Computed values

Calculations on the reaction Rh(Me-amd)(CO)2* → Rh(CO)2* + Me-amd* on Rh(111) precovered with 10.2 O per nm² (1.57 nm² cell, Me-amd: N,N'-dimethylacetamidinate) with r2SCAN+rVV10//rev-vdW-DF2 (remark: the same calculation in rev-vdW-DF2 missed its lab check on clean surfaces' barriers; DFT didn't follow the whole path; the slab's lower magnetic state isn't used; it binds differently on the clean surface) yield a ΔΔE_TS (covered − clean, each vs. gas phase) of 2.39 eV. Calculations on the reaction Ru(dmpd)2* + O* → Ru(CH3C(CH)CHC(CH2)CH3)(dmpd)* + OH* on Ru(0001) precovered with 7.5 O per nm² (1.59 nm² cell, dmpd: 2,4-dimethylpentadienyl) with RPBE//rev-vdW-DF2 (remark: the clean surface's cell may differ in width) yield a ΔΔE_TS (covered − clean, each vs. gas phase) of 0.96 eV.